* GST-124 (GeSb2Te4), 2D sheet, both in-plane lattice constants changed by +1.5%: HSE06@PBE calculated smallest direct gap 0.849 eV
* In4TeSeS2 (Pm, no. 6): HSE06@PBE calculated smallest direct gap 1.730 eV
* Cd5LiO3F5 (R3m, no. 160), +1% (0001) biaxial strain, out-of-plane dimension fixed: PBE+D3(BJ) calculated smallest direct gap 0.932 eV
* Cs2LiInCl6 (Fm-3m): r²SCAN calculated smallest direct gap 3.530 eV